Simulation summary

Formula; Space group; Case; Method; Volume [Å³ per atom]
Ge1 S1 Sc4 Te6; P3̄m1, trigonal; -; DFT (LDA); 25.9
C5 Si6 Sn1; P3m1, trigonal; at 0.5 gigapascals; rev-vdW-DF2; 12.9
HfSiC2; Pmm2; -; r2SCAN+rVV10; 12.4
Ta2 W3; R3̄m, rhombohedral; under uniaxial strain of -4.5% in the [0001] direction; AM05; 15.9
C₁₀H₆Tl₂F₄N₄; C2/m, monoclinic; at 2 gigapascals; HSE06+D3(BJ); 11.2
Cl6 Cs2 K1 Mo1; Fm3̄m, cubic; -; DFT (PBEsol); 30.7
MgLaAgGa2; I-4m2; -; TPSS; 21.6
Ag1 Cu1 Se6; C2/m, monoclinic; biaxial ε∥ = +1%, (100) plane; r2SCAN+rVV10; 24.7
Ni1 O6 Sr2 Ta1; Fm3̄m, cubic; opposite spins on successive (111) layers; DFT (PBEsol); 11.8
In1 Sc1 Se2; R3m, rhombohedral; -; DFT (PBEsol); 24.3
Ag1 Ni1 Ru3; Cm, monoclinic; -; DFT (PBEsol); 13.5
Cr1 Hf1 Na1 Te4; Cm, monoclinic; opposite spins on successive (110) layers; DFT (PBEsol); 29.6